compound; space group; functional; remark; energy relative to the composition-weighted average of Sn3GeO8 and Ti3GeO8 in their C2/m forms [meV atom⁻¹]
ordered TiSn0.5Ge0.5O4; P-1, #2; PBEsol; doubtful: the cell and its end members may not have kept one structure; 27.40